Simulation summary

With r2SCAN+rVV10 on rev-vdW-DF2 geometries, we obtain for an ordered monolayer of the sulfonic acid C4H10O3S (R-SO3H → RSO3* + ½ H2, R = butyl) on bare Co(0001) surface (4.76 molecules/nm², 1 per cell) (remark: not checked against measurements; uncertain by about 0.2 μB) a FM slab spin moment difference, coated minus uncoated of 0.3 μB per molecule.